Q: What does r2SCAN give for the (001) surface of SrAu$_3$In$_3$ in Pmmn, no. 59 (terminated by Au over 2 In)?
A: The E$_{surf}$ is 0.80 J m⁻².

Q: What does r2SCAN give for the (10-10) surface of ScF3 in P6/mmm (ending in half a plane of ScF over 2 F)?
A: The E$_{surf}$ is 0.36 J m⁻².

Task: estimate the r2SCAN+rVV10 result for the (106) surface of beta-TeO$_2$ (terminated by O (out of TeO) over TeO (out of TeO$_2$), O, O (out of TeO$_2$), Te (out of TeO) and TeO).
Answer: E$_{surf}$ 0.34 J m⁻²

Q: What does r2SCAN give for the (100) surface of SrMgPd in Pnma (ending in Sr over Mg)?
A: The E$_{surf}$ is 0.79 J m⁻².

Q: What does r2SCAN give for the (100) surface of Co5Ni4 in I4/mmm (ending in half a plane of CoNi2 over Co2Ni)?
A: The E$_{surf}$ is 2.66 J m⁻².

Task: estimate the r2SCAN+U result for the (001) surface of Fe$_2$(SeO$_4$)$_3$ in P2$_1$/c, no. 14 (terminated by O over O and 2 O).
Answer: E$_{surf}$ 0.39 J m⁻²

Q: What does r2SCAN give for the (201) surface of Y2Au2In in P4/mbm (ending in Au over Y)?
A: The E$_{surf}$ is 1.04 J m⁻².

Task: estimate the r2SCAN result for the (110) surface of CaAu4Si2 in Cmmm (ending in half a plane of Ca over Au).
Answer: E$_{surf}$ 0.98 J m⁻²

Q: What does r2SCAN give for the (110) surface of Al10Ge2O19 in Cmc21 (ending in AlO2 over AlO, AlO2 and AlO2)?
A: The E$_{surf}$ is 1.49 J m⁻².

Task: estimate the r2SCAN result for the (0001) surface of BaSrPd$_2$P$_2$ in P$\bar{3}$m1, no. 164 (terminated by half a layer of Ba over PdP).
Answer: E$_{surf}$ 1.03 J m⁻²

Q: What does r2SCAN give for the (13$\bar{2}$) surface of Sc$_5$Ga$_3$ in C2/m, no. 12 (terminated by Sc over ScGa)?
A: The E$_{surf}$ is 1.33 J m⁻².

Q: What does r2SCAN+U give for the (11$\bar{1}$) surface of beta-Ni$_2$P$_2$O$_7$ (terminated by half a layer of O over half a layer of O and P)?
A: The E$_{surf}$ is 1.10 J m⁻².

Task: estimate the r2SCAN+rVV10 result for the (001) surface of CuIn2PSe2 in I-4m2 (ending in half a plane of Cu over Se).
Answer: E$_{surf}$ 0.38 J m⁻²

Q: What does r2SCAN+rVV10 give for the (010) surface of Ba$_3$GaSb$_3$ in Pnma, no. 62 (terminated by 2 Ba over 2 Sb)?
A: The E$_{surf}$ is 0.43 J m⁻².

Q: What does r2SCAN give for the (111) surface of V6GeSb in Pm-3 (ending in half a plane of Ge over 3 V)?
A: The E$_{surf}$ is 2.27 J m⁻².

Q: What does r2SCAN give for the (100) surface of FeSi-type ZrSb (terminated by ZrSb over ZrSb)?
A: The E$_{surf}$ is 1.08 J m⁻².